At the DFT-r2SCAN level, monoclinic Li2ZnBrCl3 (Cm) shows a mean distance from Br to its 3 nearest neighbours of 2.490 Å and a mean distance from Cl to its 3 nearest neighbours of 2.344 Å.